Simulation summary

r2SCAN+rVV10//rev-vdW-DF2 run on CH₃CH₂I* dissociation to CH₂CH₂I* + H* on CH₂CHCHCH₂/Mo(110) with 1.8 CH₂CHCHCH₂ species/nm², 1.12 nm² surface supercell (remark: the same calculation in rev-vdW-DF2 missed its lab check on clean surfaces' barriers; the layer has a lower arrangement that the search missed; the clean surface's value is doubtful; the saddle is mainly another motion than the bond's breaking; further bonds break past the saddle) finished: difference in gas-referenced transition-state energy between the covered and clean surfaces (covered − clean) = 0.23 eV
rev-vdW-DF2 run on CH₃CH(CH₃)OH* → CH₃CH(CH₃)O* + H* on Ru(0001) with 3.1 Me-amd per nm², 1.59 nm² cell, Me-amd: N,N'-dimethylacetamidinate (remark: this method missed its lab check on clean surfaces' barriers; it binds differently on the clean surface; the clean surface's cell may differ in width) finished: difference in gas-referenced transition-state energy between the covered and clean surfaces (covered − clean) = 0.55 eV
r2SCAN+rVV10//rev-vdW-DF2 run on reaction Ni(acac)2* → Ni(acac)* + acac* on Ni/Si-terminated NiSi(111) precovered with 7.8 Ni per nm², 1.54 nm² cell, acac: acetylacetonate (remark: the same calculation in rev-vdW-DF2 missed its lab check on clean surfaces' barriers; the surface itself rearranges; DFT didn't follow the whole path; the clean surface's value is doubtful; it binds differently on the clean surface) finished: difference in gas-referenced transition-state energy between the covered and clean surfaces (covered − clean) = 0.96 eV
optB88-vdW//rev-vdW-DF2 run on elementary step Rh(acac)(CO)₂* → Rh(acac)(CO)* + CO* on the rhodium (211) surface predosed with 4.5 Si per nm², 1.78 nm² cell, acac: acetylacetonate (remark: the same calculation in rev-vdW-DF2 missed its lab check on clean surfaces' barriers; it binds differently on the clean surface) finished: difference in gas-referenced transition-state energy between the covered and clean surfaces (covered − clean) = 1.30 eV
rev-vdW-DF2 run on reaction Ir(C2H4)2(Cp)* + O* → Ir(cyclo[CCHCHCHCH])(C2H4)2* + OH* on Ir(111) precovered with 5.0 O per nm², 1.61 nm² surface supercell (remark: this method missed its lab check on clean surfaces' barriers; a lower path, on which other bonds change too, may exist; the clean surface was searched harder than the layer; the clean surface's cell may differ in width) finished: difference in gas-referenced transition-state energy between the covered and clean surfaces (covered − clean) = 0.26 eV